LAK on r²SCAN geometries run on amorphous Ga2O3 (a-Ga2O3), O atom (bonded to 3 Ga at 1.86 to 1.92 Å) (the higher in coupling of 2 such), defect-free, quenched sample 7 (remark: such values missed their lab check; a learned potential made the glass) finished: ¹⁷O quadrupolar coupling constant C_Q = 6.98 MHz
r²SCAN with semicore states run on amorphous In-Ga-O with In:Ga = 2:1, O atom (bonded to 2 In and 1 Ga at 1.84 to 2.57 Å), defect-free, quenched sample 8 (remark: such values missed their lab check; a learned potential made the glass) finished: ¹⁷O quadrupolar coupling constant C_Q = 4.44 MHz
HSE06 on r²SCAN geometries run on amorphous In-Ga oxide (In:Ga = 1:5), O atom (bonded to 1 In and 2 Ga; 3.50 Å from the defect) at an O vacancy (charge +2; the missing O was bonded to 1 In and 2 Ga; nearest metals Ga at 2.4 Å, Ga at 2.6 Å, In at 2.6 Å, In at 3.0 Å and Ga at 3.1 Å) (remark: such values missed their lab check; a learned potential made the glass; includes a lasting rearrangement of the glass) finished: ¹⁷O quadrupolar coupling constant C_Q = 5.95 MHz
LAK on r²SCAN geometries run on amorphous In-Zn-O with In:Zn = 5:1, O atom (bonded to 4 In at 2.07 to 2.22 Å), defect-free, quenched sample 7 (remark: such values missed their lab check; a learned potential made the glass; the sign means little, as η is near 1) finished: ¹⁷O quadrupolar coupling constant C_Q = 2.34 MHz
LAK on r²SCAN geometries run on amorphous In-Ga-O with In:Ga = 3:1, O atom (bonded to 3 In and 1 Ga; 1.98 Å from the defect) at interstitial H (charge +1; as a hydroxyl; nearest metals Ga at 2.2 Å, In at 2.6 Å, In at 3.0 Å, Ga at 3.1 Å and In at 3.2 Å) (remark: such values missed their lab check; a learned potential made the glass) finished: ¹⁷O quadrupolar coupling constant C_Q = -2.51 MHz
HSE06 on r²SCAN geometries run on amorphous mixed oxide of indium, gallium and zinc in the atomic proportions 2:1:3, O atom (bonded to 2 In, 1 Ga and 1 Zn; to 1 In, 1 Ga and 1 Zn without the defect; 3.75 Å from the defect) at an O vacancy holding one H (charge +1; as H on metal; the missing O was bonded to 1 Ga and 2 Zn; nearest metals Ga at 1.8 Å, Zn at 1.9 Å, Zn at 2.1 Å, Zn at 2.9 Å and Ga at 3.3 Å) (remark: such values missed their lab check; a learned potential made the glass) finished: ¹⁷O quadrupolar coupling constant C_Q = 3.56 MHz
r²SCAN with semicore states run on amorphous mixed oxide of indium, gallium and zinc in the atomic proportions 4:1:1, O atom (bonded to 3 In at 2.07 to 2.11 Å), defect-free, quenched sample 7 (remark: such values missed their lab check; a learned potential made the glass) finished: ¹⁷O quadrupolar coupling constant C_Q = 3.56 MHz
DFT (r2SCAN) run on amorphous In-Zn-O with In:Zn = 1:2, O atom (bonded to 1 In and 4 Zn; to 1 In and 3 Zn without the defect; 2.85 Å from the defect) at an O vacancy (charge +2; the missing O was bonded to 1 In and 3 Zn; nearest metals Zn at 1.9 Å, Zn at 2.3 Å, In at 2.3 Å, Zn at 2.6 Å and Zn at 2.9 Å) (remark: such values missed their lab check; a learned potential made the glass; the sign means little, as η is near 1) finished: ¹⁷O quadrupolar coupling constant C_Q = 2.38 MHz, asymmetry ηQ of the quadrupole coupling tensor = 0.95
HSE06 on r²SCAN geometries run on amorphous Ga-Zn-O with Ga:Zn = 1:2, O atom (bonded to 2 Ga and 2 Zn; 2.65 Å from the defect) at interstitial H (charge -1; as H on metal; nearest metals Zn at 1.6 Å, Zn at 1.7 Å, Zn at 2.3 Å, Zn at 2.5 Å and Ga at 2.9 Å) (remark: such values missed their lab check; a learned potential made the glass; usually not the lowest form at this charge; the sign means little, as η is near 1) finished: ¹⁷O quadrupolar coupling constant C_Q = 3.86 MHz
HSE06 on r²SCAN geometries run on amorphous In-Zn-O with In:Zn = 1:3, O atom (bonded to 4 Zn; 3.86 Å from the defect) at an O vacancy holding two H (charge +2; as one H on metal and a hydroxyl; the missing O was bonded to 3 In and 1 Zn; nearest metals Zn at 1.7 Å, In at 2.0 Å, In at 2.6 Å, In at 3.0 Å and In at 3.6 Å) (remark: such values missed their lab check; a learned potential made the glass) finished: ¹⁷O quadrupolar coupling constant C_Q = -2.61 MHz
DFT (r2SCAN) run on amorphous Ga-Zn-O with Ga:Zn = 2:1, O atom (bonded to 3 Ga; 3.00 Å from the defect) at an O vacancy (charge 0; the missing O was bonded to 2 Ga and 1 Zn; nearest metals Ga at 1.4 Å, Ga at 1.6 Å, Zn at 2.4 Å, Ga at 3.1 Å and Ga at 3.3 Å) (remark: such values missed their lab check; a learned potential made the glass) finished: ¹⁷O quadrupolar coupling constant C_Q = 6.49 MHz, asymmetry ηQ of the quadrupole coupling tensor = 0.15
r²SCAN with semicore states run on amorphous In2O3 (a-In2O3), O atom (bonded to 3 In at 2.05 to 2.11 Å), defect-free, quenched sample 5 (remark: such values missed their lab check; a learned potential made the glass) finished: ¹⁷O quadrupolar coupling constant C_Q = 5.39 MHz
r²SCAN with semicore states run on amorphous In-Ga-Zn oxide (In:Ga:Zn = 2:1:2), O atom (bonded to 4 In at 2.10 to 2.29 Å), defect-free, quenched sample 5 (remark: such values missed their lab check; a learned potential made the glass) finished: ¹⁷O quadrupolar coupling constant C_Q = -2.81 MHz
HSE06 on r²SCAN geometries run on amorphous In-Zn-O with In:Zn = 1:5, O atom (bonded to 2 In and 2 Zn; 3.10 Å from the defect) at interstitial H (charge -1; as a hydroxyl; nearest metals Zn at 2.5 Å, Zn at 2.6 Å, Zn at 2.6 Å, Zn at 2.7 Å and In at 2.7 Å) (remark: such values missed their lab check; a learned potential made the glass; it may ionize in a larger cell; metals trap two of the electrons, and in HSE06 such forms are almost never as stable as charge +1; includes a lasting rearrangement of the glass) finished: ¹⁷O quadrupolar coupling constant C_Q = 2.93 MHz
DFT (r2SCAN) run on amorphous In-Ga-O with In:Ga = 1:2, O atom (bonded to 2 In and 2 Ga; 3.06 Å from the defect) at an O vacancy (charge +2; the missing O was bonded to 2 Ga; nearest metals Ga at 2.2 Å, Ga at 2.7 Å, Ga at 2.9 Å, In at 3.4 Å and In at 3.5 Å) (remark: such values missed their lab check; a learned potential made the glass) finished: ¹⁷O quadrupolar coupling constant C_Q = 2.90 MHz, asymmetry ηQ of the quadrupole coupling tensor = 0.46
HSE06 on r²SCAN geometries run on amorphous InGaZnO4, O atom (bonded to 3 In and 1 Ga; to 2 In and 1 Ga without the defect; 3.33 Å from the defect) at interstitial H (charge +1; as a hydroxyl; nearest metals Ga at 2.6 Å, In at 2.7 Å, In at 2.7 Å, Ga at 3.0 Å and Zn at 3.4 Å) (remark: such values missed their lab check; a learned potential made the glass; includes a lasting rearrangement of the glass) finished: ¹⁷O quadrupolar coupling constant C_Q = 3.81 MHz